| formula | case | functional | remark | harmonic wavenumber [cm-1] |
|---|---|---|---|---|
| α-cristobalite SiO2(101) with 4.9 single silanols per nm² | band of the Ru-C stretch of CH bonded to two C and Ru (mixed with the skeletal bend at C bonded to three C and Ru; skeletal bend at Ru bonded to five C and two O; one mode per cell) at the reacting site after the step O-H* + Ru(EtCp)(dmpd) → O-Ru(dmpd)* + EtCpH (dmpd = 2,4-dimethylpentadienyl), 1.6 nm² cell | DFT (PBEsol) | such values missed their lab check in r2SCAN+rVV10; the product may have lower forms | 451 |